* uncharged aqueous species [Au(C3H2O4)(OH)(H2O)], square planar, singlet, ligand bound by 2 carboxyl O; ligand, in any protonation state: malonate: B3LYP-D4/C-PCM with 12 explicit outer waters mean coordination bond length ⟨Au–O(carboxyl)⟩ 2.004 Å, average Au–O(hydroxide) bond length 1.973 Å, mean bond length ⟨Au–Ow⟩ 2.019 Å, number of hydrogen bonds donated to outer-sphere water molecules 3, hydrogen-bond number NHB (donor: outer waters, acceptor: solute) 4